orthorhombic SrPbBiTaO6 (space group Amm2, orthorhombic), superlattice with a 2 + 2 repeat
functional: DFT-PBEsol
direction-averaged hole mass m_h (harmonic mean): 0.623 m_0

orthorhombic Ti-Ru-Pt-Cu compound TiRuPtCu (space group Pmmm, orthorhombic)
functional: DFT-PBEsol
mean atomic volume: 13.5 A^3/atom

trigonal Ga3AsSb2 (space group P3m1, trigonal)
functional: PET-OMat-S (machine-learned potential)
formation energy: -0.18 eV per atom

TaNbTiCN2 (space group Pm), 1 + 1 superlattice
functional: DFT-r2SCAN
mean atomic volume: 11.3 A^3/atom